Simulation summary

| compound | space group | system | theory | minimum W–Se interatomic distance in charge state -1 [Å] | off-center displacement of W (charge state -1) [Å] |
|---|---|---|---|---|---|
| zinc-blende ZnSe | F-43m | W on Zn's site | DD-RSH-CAM | 2.51 | 0.26 |